First-principles data

Task: estimate the r2SCAN+rVV10 result for the (0001) surface of LiTl2BO3 in R3.
Answer: surface energy per unit area 0.13 J/m²

Q: What does r2SCAN+rVV10 give for the (111) surface of CaLaNi4 in F-43m (another cut, no spin)?
A: The surface energy per unit area is 1.41 J/m².

Q: What does r2SCAN give for the (11$\bar{2}$1) surface of hexagonal Li$_2$Pd intermetallic in No. 191?
A: The surface energy per unit area is 0.82 J/m².

Q: What does r2SCAN+rVV10 give for the (001) surface of tetragonal barium silicide (Ba$_5$Si$_3$) in No. 140?
A: The surface energy per unit area is 0.63 J/m².